Crystal; Space group; System; Method; Remark; Density of states N(E) averaged over approximately EF ± 0.4 eV [states/eV per atom]
hexagonal CaZr₃N₄ (calcium zirconium nitride); P6₃/mmc, No. 194; -; OFR2; -; 0.260
rhombohedral Sn₃Te₄ (tin telluride); R-3m, No. 166; -; vdW-DF2; -; 0.698
orthorhombic LaIrPdSb₂ (lanthanum iridium palladium antimonide); Cmme, No. 67; point defect P_Sb (4-fold site), 1 out of 12; PBEsol; -; 0.419
cubic V-W compound V₃W; Fm-3m, No. 225; neutral vanadium on the tungsten site, supercell of 32 atoms; LDA; doubtful: the average over energy may be far from the value at the Fermi level itself, and can even change the other way; 1.394